cubic LiScRhSn (space group F$\bar{4}$3m, no. 216) by PBE -> density 6.67 g/cm³, energy above competing phases -15 meV/atom, cohesive energy 4.40 eV/atom, states at Fermi level 0.72 per eV per atom